First-principles data

NiPtPb2 [P-3m1] | PBEsol | B0 109 GPa
Li2CsAs [Pmmn] | mTASK (remark: doubtful) | hole conductivity effective mass (directional harmonic mean) 0.652 mₑ
velikite (SnHgCu2S4), under biaxial strain of -1.5% in the (001) plane | r2SCAN (remark: without LO-TO splitting) | maximum zone-center phonon frequency (no LO-TO splitting) 348 cm^-1
ZnSc2 [I4/mmm], same cell size and shape as Hf2Zn | HSE06 | electronic density of states near the Fermi level (within about 0.2 eV) 0.596 states/eV per atom | Fermi-surface average of vF 3.065 10⁵ m/s
WMoS3Se [P3m1], at 1 GPa | LDA | calculated lowest direct bandgap 1.248 eV
VTa4 [R-3m] | r2SCAN | mass density 14.99 g cm⁻³ | mean nearest-neighbor separation 2.776 Å | unit-cell parameter a 4.599 Å | lattice parameter c 14.05 Å | ⟨dNN⟩ (Ta site, 8-fold coordination) 2.822 Å
Mg3BeSeTeS2 [Cm] | PBEsol | electron effective mass 0.25 mₑ
AlZnRhIr [F-43m], under biaxial strain of -1.6% in the (110) plane | HSEsol+SOC | electronic density of states near the Fermi level (within about 0.2 eV) 0.185 states/eV per atom | Fermi-surface average of vF 11.71 10⁵ m/s | strain-induced change in total energy 10.18 meV/atom | average of the two in-plane principal stresses (tension taken as positive) -8.124 GPa
Ba2SrCl6 [P-62m] | PBEsol | calculated Eg 4.23 eV
AgRbSiF6 [P312] | HSE06 | calculated lowest direct bandgap 5.399 eV
Cd6PtPdSr2 [Amm2] | PET-OMAD-S (machine-learned potential) | V/N 23.9 Å³ per atom
3R graphite (carbon), under biaxial strain of -1.6% in the (0001) plane | rev-vdW-DF2 | minimum optical phonon frequency ω_min at the Γ point (imaginary modes negative) 848.3 cm^-1